According to r²SCAN, GaCd2AgS4 in Pmn2_1, #31 (-2.4% axial strain in the [001] direction) has an electron effective mass of 0.17 m0. At the PBEsol level, AlGa2B2As5 in Cm, #8 shows a computed lowest direct bandgap of 0.278 eV. At the LDA+SOC level, Co2Mg in Fd-3m, #227 shows a magnetic moment per atom of 0.79 Bohr magnetons per atom. At the PBEsol level, C22H25Br2NO2S2Si in P-1, #2 shows a direction-averaged hole mass m_h (harmonic mean) of 3.595 m0. At the r²SCAN level, SnCdPb6Se8 in P2/m, #10 (-1.5% axial strain in the [100] direction) shows a volume per atom of 28.2 Å³ per atom. According to r²SCAN, Sn3In2Pd3 in R-3m, #166 (at 20 GPa) has a volume per atom of 17.4 Å³ per atom. According to r²SCAN, Sn2GaAu2 in Cmc2_1, #36 (-1.2% axial strain in the [010] direction) has a maximum first-shell bond length around gallium of 2.763 Å and an average transverse strain of 0.469 %. At the r²SCAN level, Co6NiGe in P-6m2, #187 (+1.5% (0001) biaxial strain, out-of-plane dimension fixed) shows a magnetic moment per atom of 1.38 Bohr magnetons per atom. At the PET-OMat-S+D3(BJ) (machine-learned potential) level, Hf3ZrS8 in C2/m shows a volume per atom of 22.1 Å³ per atom. According to PBEsol+SOC, CoU2S5 in C2/c, #15 ((001) biaxial strain, ε = +3%) has a magnetic moment per atom of 0.49 Bohr magnetons per atom. At the r²SCAN level, MnFeCo3PtNi2 in P2/m shows a magnetic moment per atom of 1.70 Bohr magnetons per atom. At the PBEsol level, AlZn5Ag2 in Pbam, #55 (+3% (010) biaxial strain, out-of-plane dimension fixed) (remark: doubtful) shows an E_strain of 14.21 meV atom⁻¹. According to vdW-DF2, Cu3NiRuCo2 in Fmm2, #42 (I4mm ordering, 0% unlike pairs) has a magnetic moment per atom of 0.43 Bohr magnetons per atom. According to HSE06, Nb6PbS16 in Amm2, #38 (at 4 GPa) has a D(E) averaged from about 0.4 eV below to about 0.4 eV above E_F of 0.146 states/eV per atom. At the r²SCAN level, PdTlF3 in Pm-3m, #221 shows a lattice parameter along the a axis of 4.273 Å, a D_calc of 7.826 g/cm³ and an average nearest-neighbor distance ⟨d_NN⟩ of 2.314 Å. Measurements on it find a = 4.301 Å (cubic perovskite) and a density of 7.67 g/cm³ (perovskite, X-ray). According to PBEsol+DMFT, GaFeMn14 in Amm2, #38 has a maximum long-time d-shell magnetic moment in the paramagnetic phase of 0.800 μB, a maximum short-time (τ = 0) d-shell moment of 2.183 μB and a m*/m_band of 1.734. According to HSE06+D3, PtSnTiS6 in R3, #146 ((0001) biaxial strain, ε = +2%) has a lattice parameter along the a axis of 6.216 Å, a unit-cell edge length c of 17.32 Å, a D_calc of 4.761 g/cm³, an average nearest-neighbor distance ⟨d_NN⟩ of 2.413 Å, a min. Sn–1NN distance of 2.555 Å and a maximum first-shell bond length around tin of 2.564 Å. At the r²SCAN level, FeCo8 in I4/mmm (+2% uniaxial strain along [100]) shows a D(E) averaged from about 0.2 eV below to about 0.2 eV above E_F of 0.695 states/eV per atom, a spin polarisation near the Fermi level of -64.47 % and a largest single-site spin moment (m_max) of 2.830 μB. At the PBEsol level, Be3Zn3S4Te2 in P3m1 shows a bulk modulus K of 73 GPa. At the LDA level, CoIrZrMg in P-43m, #215 shows a D(E) averaged from about 0.4 eV below to about 0.4 eV above E_F of 0.494 states/eV per atom, a spin polarisation near the Fermi level of 2.82 % and a largest single-site spin moment (m_max) of 0.487 μB. According to r²SCAN, CsGeBi in P6_3mc, #186 has a D_calc of 5.907 g/cm³, an average nearest-neighbor distance ⟨d_NN⟩ of 3.137 Å, a lattice parameter along the a axis of 4.364 Å, a unit-cell edge length c of 14.13 Å and an average Cs-site bond length (13 nearest neighbors) of 4.088 Å. According to PBEsol, Fe3Pt2Mn3 in R-3m, #166 (at 4.5 GPa) (remark: not the ground state) has a magnetic moment per atom of 1.94 Bohr magnetons per atom. At the r²SCAN level, PtCd2O4 in Cmmm, #65 shows a volume per atom of 14.2 Å³ per atom. According to r²SCAN, AgYSrSe3 in Cmcm, #63 ((100) biaxial strain, ε = +1.5%) has an electron effective mass of 0.68 m0.